Compound; System; Method; Remark; Core-level Hf 4f7/2 binding energy (from the vacuum level of the adsorbate-free surface, calibrated to one measured line) [eV]
amorphous HfO2 with 6.7 F per nm²; "surface Hf atom (bonded to 5 O and F, and to F of the adsorbate; 3.2 Å below the adsorbate-free surface's top heavy atom) beside reacted F2 (split into 2 × F (on Hf)), coverage 0.84 per nm²"; r2SCAN ΔSCF on r2SCAN+rVV10 geometries; "its lab check passed, but had no case like this; one small patch, and a learned potential made the glass; the surface is metastable, as it has a lower form; its calibration, in a metal, may not carry over; other products may be lower; less sure for a transition metal in a compound"; 22.23